derived from VASP (r2SCAN) and from the RPA on formation and cohesion (on r2SCAN's orbitals) run on In(NO2)3 (R-3) finished: disagreement between the RPA's formation energy and the functional's = 0.08 eV per atom
derived from our DFT code (r2SCAN) and from the RPA on formation and cohesion (on r2SCAN's orbitals) run on TiW4Si3 (I4/mcm) finished: disagreement between the RPA's formation energy and the functional's = 0.06 eV per atom
derived from VASP (r2SCAN) and from the RPA on formation and cohesion (on r2SCAN's orbitals) run on SrSiN2 (I-42d) finished: disagreement between the RPA's formation energy and the functional's = 0.07 eV per atom